Simulation summary

crystal, space group, functional, remark, result
chromium ruthenium antimonide Cr₂RuSb₆, I4/mcm, r2SCAN+rVV10, -, calculated density 8.11 g cm⁻³; signed distance to the hull of all other phases (positive above) 205 meV atom⁻¹; crystal binding energy relative to isolated atoms 3.40 eV atom⁻¹; density of states at the Fermi energy 0.48 per eV per atom
Ta3Fe2Si, Fd-3m, DFT-r2SCAN, -, calculated density 13.00 g cm⁻³; signed distance to the hull of all other phases (positive above) 52 meV atom⁻¹; crystal binding energy relative to isolated atoms 6.62 eV atom⁻¹; density of states at the Fermi energy 0.54 per eV per atom
zirconium molybdenum oxide Zr₂MoO₇, C2/c, r2SCAN+rVV10, -, calculated density 4.49 g cm⁻³; signed distance to the hull of all other phases (positive above) 106 meV atom⁻¹; crystal binding energy relative to isolated atoms 6.81 eV atom⁻¹
W₄CrFePtCu, I4/mmm, DFT-r2SCAN, the magnetic order is undecided, net magnetic moment μ 0.00 Bohr magnetons per atom